Simulation summary

Calculations on Mn2La2Si2N (C2/m, #12) with r2SCAN meta-GGA yield a max. atomic moment of 3.02 Bohr magnetons, a saturation magnetisation μ_0M_s of 0.00 T, a modulus of the electron spin polarization P(EF) of 0.00 % and a ferromagnetic stabilization energy relative to the lowest competing magnetic order of -138 meV per magnetic atom.

Calculations on MnZn3S4 (P3m1, #156) with r2SCAN+rVV10 yield a max. atomic moment of 4.08 Bohr magnetons, a saturation magnetisation μ_0M_s of 0.00 T and a ferromagnetic stabilization energy relative to the lowest competing magnetic order of -145 meV per magnetic atom.

Calculations on CoCuAg2O4 (P2/m, #10) with r2SCAN+U yield a max. atomic moment of 0.94 Bohr magnetons, a saturation magnetisation μ_0M_s of 0.00 T and a ferromagnetic stabilization energy relative to the lowest competing magnetic order of -36 meV per magnetic atom.

With r2SCAN meta-GGA, we obtain for Fe3ZnCa4Si8O24 (P2, #3) a max. atomic moment of 3.43 Bohr magnetons, a saturation magnetisation μ_0M_s of 0.00 T and a ferromagnetic stabilization energy relative to the lowest competing magnetic order of -1 meV per magnetic atom.

With r2SCAN+U, we obtain for VGa2O4 (P4122, #91) a max. atomic moment of 2.16 Bohr magnetons, a saturation magnetisation μ_0M_s of 0.00 T and a ferromagnetic stabilization energy relative to the lowest competing magnetic order of -176 meV per magnetic atom.

With r2SCAN+rVV10, we obtain for FeNb8 (R-3, #148) a max. atomic moment of 2.18 Bohr magnetons, a saturation magnetisation μ_0M_s of 0.00 T, a modulus of the electron spin polarization P(EF) of 0.00 % and a ferromagnetic stabilization energy relative to the lowest competing magnetic order of -53 meV per magnetic atom.

With r2SCAN meta-GGA, we obtain for Mo5Fe3N8 (C2/m, #12) a max. atomic moment of 3.23 Bohr magnetons, a saturation magnetisation μ_0M_s of 0.00 T, a modulus of the electron spin polarization P(EF) of 0.00 % and a ferromagnetic stabilization energy relative to the lowest competing magnetic order of -69 meV per magnetic atom.

Calculations on Zn11Mn3 (Immm, #71) with r2SCAN meta-GGA (remark: the magnetic order is undecided) yield a max. atomic moment of 3.87 Bohr magnetons, a saturation magnetisation μ_0M_s of 0.00 T, a modulus of the electron spin polarization P(EF) of 0.00 % and a ferromagnetic stabilization energy relative to the lowest competing magnetic order of -6 meV per magnetic atom.